compound	space group	theory	result
Y3Ir8B6	Fmmm	r2SCAN meta-GGA	CIE 1976 lightness 76; color coordinate a* 3; CIELAB b* (+ yellow, − blue) 3; C* 4
lead tin chloride (PbSn2Cl6)	P2_1/c	r²SCAN+rVV10	average Bader volume per Pb atom 25.4 Å3; average Bader volume per Sn atom 23.2 Å3; average Bader volume per Cl atom 28.7 Å3
La2Cr2Ge2N	C2/m	r2SCAN meta-GGA	zz component of the La electric-field-gradient tensor in its principal axis system -4.93 ×10²¹ V/m²; La-site field-gradient asymmetry parameter 0.70; La quadrupolar coupling constant CQ (absolute value) 24.5 MHz; highest ν_NQR(La) 4.99 MHz; zz component of the Cr electric-field-gradient tensor in its principal axis system -3.41 ×10²¹ V/m²; Cr-site field-gradient asymmetry parameter 0.52
intermetallic MoRu3	Pmmn	r2SCAN meta-GGA	formation energy 0.01 eV per atom
nickel tin antimonide (Ni9SnSb2)	P4/mmm	r2SCAN meta-GGA	N_3d(EF) of Ni in states/(eV·Ni atom) 0.68; N_5s(EF) of Sn in states/(eV·Sn atom) 0.012; N_5p(EF) of Sn in states/(eV·Sn atom) 0.28; N_5s(EF) of Sb in states/(eV·Sb atom) 0.015; N_5p(EF) of Sb in states/(eV·Sb atom) 0.49
gadolinium thulium copper oxide (GdTmCu2O4)	P-3m1	r²SCAN shifted to the HSE06 gap	zero-frequency electronic refractive index 2.08; ion-clamped dielectric constant 4.34; refractive index n (λ = 589 nm) 2.17; Δn (long-wavelength limit) 0.142; birefringence at 589 nm 0.182; Abbe number (νd) 16
intermetallic Sc2Ga5Al	Pbam	r2SCAN meta-GGA	formation energy -0.51 eV per atom
C6H8GdNO9S	P-1	r²SCAN+rVV10	conduction-band effective mass at 2° from the a axis 11 m_0